First-principles data

Formula  Space group  Functional  Remark  Enthalpy of mixing ΔH_mix with respect to pure Im-3m lead and Im-3m silver [meV per atom]
AgPb3  Fm-3m  DFT (PBE)  doubtful: the cell and its end members may not have kept one structure  108.3